Task: estimate the DFT (r2SCAN) result for neutral S on the Mo site (S(Mo)) in a sheet of MoW2S6 (36-atom cell, from the pure elements).
Answer: defect formation enthalpy ΔHf 6.55 eV

Q: What does EAM (force field) give for FeCo2Pt3(110) surface (space group #123) (3.8 Å film)?
A: The surface energy is 2.69 J/m2.

Q: What does WC give for titanium monosilicide(100) surface (space group #65) (9.0 Å film)?
A: The DOS within ~0.2 eV of EF is 0.771 states/eV per atom.

Q: What does PBE+D3(BJ) give for substitutional Zr on the Ti site (Zr(Ti)) in beta-titanium trichloride (space group #193) (25% Zr) (remark: doubtful)?
A: The DOS within ~0.4 eV of EF is 0.450 states/eV per atom.

Q: What does r²SCAN+D3(BJ) give for a sheet of Sb4SSe2Te3 (space group Cm) (3 layers)?
A: The mean nearest-neighbour (NN) spacing is 2.880 Å, the distance between the outermost atomic planes is 27.02 Å and the average layer-to-layer distance is 9.994 Å.

Task: estimate the DFT-PBEsol result for a (001) film of CoCu2 (about 11 Å thick).
Answer: cell length a 2.449 Å, mean nearest-neighbour (NN) spacing 2.449 Å and distance between the outermost atomic planes 9.087 Å

Task: estimate the SevenNet-0 (machine-learned potential) result for In3PAs2 (space group Imm2).
Answer: volume per atom 28.3 Å3/atom

Task: estimate the DFT-PBE result for Ga4Al2N5P (space group #156).
Answer: DOS within ~0.4 eV of EF 0.047 states/eV per atom